First-principles data

| compound | symmetry | system | theory | theoretical minimum direct band gap [eV] | observed |
|---|---|---|---|---|---|
| LiZnPS4 | I-4 | -4.5% biaxial strain in the (001) plane | PBE0@PBE | 4.736 | - |
| α-Ge$_{3}$N$_{4}$ | - | (0001) biaxial strain, ε = -0.5% | HSE06@PBE | 4.145 | - |
| Cd$_{6}$S$_{3}$Se$_{2}$Te | Cm | - | r²SCAN | 0.904 | - |
| GaCuSe$_{2}$ | I$\bar{4}$2d | lattice parameters set to CuGaS$_{2}$ values | GGA-PBEsol | 0.913 | unstrained GaCuSe2 (chalcopyrite, I-42d): band gap 1.63 eV (298 K, one of two listed values) |